DFT results

Task: estimate the PBEsol result for Ga-doped layered hexagonal ZnO with charge-compensating cation vacancies (Ga on 12.5%, vacancies on 6.25% of cation sites), layers held flat (zero pressure, one Zn39Ga6O48 SQS).
Answer: lattice parameter a 3.399 Å and c-axis lattice constant 4.462 Å